single Sb atom adsorbed at a close-packed step of Ir(100) | transition-state theory on RPBE with r2SCAN+rVV10's prefactor (remark: the same calculation in r2SCAN+rVV10 missed its lab check on barriers) | hopping rate per path along the step edge, at its foot, at 25 °C: 340 s⁻¹ | hopping rate per path along the step edge, at its foot, at 100 °C: 34000 s⁻¹ | hopping rate per path along the step edge, at its foot, at 250 °C: 6.5e+06 s⁻¹ | hopping rate per path along the step edge, at its foot, at 400 °C: 1.2e+08 s⁻¹